DFT results

Task: estimate the r2SCAN+rVV10 result for non-polar orthorhombic (Pbcn) HfO2 with Ba on 6.25% of the cation sites and Ta on 12.5% of the cation sites (stress-free, one quasi-random Hf26Ta4Ba2O64 cell).
Answer: mean net Bader charge of Ta 3.04 e, mean net Bader charge of Hf 2.73 e, mean net Bader charge of Ba 1.57 e and mean net Bader charge of O -1.35 e